Calculated properties

Task: estimate the BEEF-vdW result for Sr3InO in Pm-3m, cubic.
Answer: bulk modulus 36 GPa